Computed values

Ba$_{4}$ClO$_{18}$Os$_{6}$ (#197) / r²SCAN / bulk modulus 128 GPa
LaNi4Ge (Cmmm) / r²SCAN / bulk modulus 143 GPa
BaZrF6 (Cmme) / r²SCAN / bulk modulus 64 GPa
Au$_{2}$Ba$_{3}$Ge$_{4}$ (#12) / r²SCAN / bulk modulus 52 GPa